delafossite copper aluminum oxide [R-3m]
functional: derived from HSE06, and from the study of doping limits (r2SCAN, against HSE06's band edges)
energy difference between the n-type and p-type doping limits: 3.70 eV

W [Im-3m], (110) surface
functional: RPBE
adsorption energy of atomic hydrogen at the GGA-RPBE level: -0.61 eV
OH adsorption energy (RPBE): -0.794 eV
RPBE ΔΔE_ads (H − OH): 0.19 eV

realgar (tetraarsenic tetrasulfide) [P2_1/c], hydrogen at an interstitial site (H_{i})
functional: r2SCAN+rVV10, against HSE06's band edges
min(E_T − E_V, E_C − E_T) for the deepest defect level: 1.26 eV
donor ionisation energy (E_C − E_D): 1.28 eV
acceptor level above the VBM: 1.62 eV
H⁺ interstitial formation energy at the valence band edge: 0.07 eV

Ag2HgSnTe3S(001) [Cm]
functional: r2SCAN+rVV10
surface energy σ: 0.33 J m⁻²

ordered In2Se0.5S2.5 [Pmmn]
functional: HSE
computed direct gap E_g^dir: 1.26 eV

Zn12Ge5SiO24 [P1]
functional: r2SCANh
computed energy gap: 3.83 eV

wolframite-type GaTaO4 [P2/c]
functional: HSE
magnetization M: 0.00 μB per atom

calcium yttrium silicide CaYSi2 [Pmma]
functional: r²SCAN
enthalpy of formation: -0.72 eV per atom

manganese scandium vanadium oxide MnSc7V8O32 [P1]
functional: r2SCANh
enthalpy of formation: -3.01 eV per atom

chromium zirconium oxide Cr2ZrO8 [P-3m1]
functional: r²SCAN
computed direct gap E_g^dir: 2.44 eV

trinickel boride (Ni3B) [Pnma], (001) surface, no spin
functional: r²SCAN
work function: 5.06 eV

FePt2 [I4/mmm], (001) surface
functional: r²SCAN
surface energy σ: 1.58 J m⁻²

HfNb6Mo2 [C2/m], (010) surface
functional: r²SCAN
adsorption energy of intact H2O (r²SCAN): -0.88 eV

rubidium uranate (Rb2UO4) [I4/mmm]
functional: HSE
computed direct gap E_g^dir: 3.96 eV
computed band gap with SOC: 3.10 eV

barium bismuth oxide Ba7Bi3O2 [I4/mmm]
functional: r²SCAN
average volume per atom: 35.6 Å3/atom

Hg-1223 (Hg-1223)
functional: r²SCAN
maximum local magnetic moment: 0.47 Bohr magnetons
magnetization: 0.00 T
unsigned degree of spin polarisation at E_F: 0.00 %
lowest energy among non-FM spin configurations, referenced to FM: -37 meV per magnetic atom

lanthanum iridium silicide LaIrSi [P2_13]
functional: r²SCAN
G: 24 GPa
modulus of elasticity in tension: 67 GPa

zirconium nickel germanide Zr4Ni4Ge7 [I4/mmm], no spin
functional: r²SCAN
average volume per atom: 15.3 Å3/atom

MnGeO3 [C2/c]
functional: r2SCAN+U+rVV10
magnetization M: 0.00 μB per atom

Ba2HoSbO6 [Fm-3m]
functional: r2SCAN+rVV10
remark: 4f moments left out
magnetization M: 0.00 μB per atom

Ag8Sn3WTe4S8(110) [Cm]
functional: r2SCAN+rVV10
remark: perhaps lowered by a distortion
surface energy σ: 0.43 J m⁻²

Ag8Cd4CoSn3Se12S4 [Cm]
functional: r2SCAN+rVV10
maximum local magnetic moment: 2.27 Bohr magnetons
magnetization: 0.04 T
unsigned degree of spin polarisation at E_F: 68 %
lowest energy among non-FM spin configurations, referenced to FM: 11 meV per magnetic atom

Fe4Al3Si [P-1], (10-1) surface, slab: large
functional: RPBE
adsorption energy of atomic nitrogen at the GGA-RPBE level: -0.91 eV
adsorption energy of atomic oxygen at the GGA-RPBE level: -0.76 eV
DFT-RPBE ΔΔE_ads(N − O): -0.15 eV

HfVGa intermetallic [Imma]
functional: r2SCAN+rVV10
average volume per atom: 16.7 Å3/atom

Nb3N [Pnma], (121) surface
functional: DFT-LDA
surface energy σ: 2.93 J m⁻²

Zr2AlC MAX phase [P6_3/mmc], nitrogen at an interstitial site (N_{i})
functional: r²SCAN
N binding energy (one added atom): 1.76 eV
volume change on inserting one N atom: 0.7 Å3
change in total magnetic moment of the cell on adding one N atom: 0.00 Bohr magnetons

LuAg2GaAl8S16 [I-4m2]
functional: HSE
computed energy gap: 2.81 eV

Hf2MnIr intermetallic [Fm-3m]
functional: r²SCAN
magnetization M: 0.00 μB per atom

orthorhombic SrCuO2
functional: r2SCAN+U
enthalpy of formation: -1.99 eV per atom

hafnium tin oxide Hf15SnO32 [Im-3m]
functional: r²SCAN
average volume per atom: 10.7 Å3/atom

Sc7PI12 [R-3]
functional: the study of doping limits (r2SCAN+rVV10, against HSE06's band edges)
depth of the n-type pinning level below the bottom of the conduction band: 0.122 eV
p-type doping limit above the VBM: -0.49 eV

Ca3Al2Si2 [Immm]
functional: r²SCAN
magnetization M: 0.00 μB per atom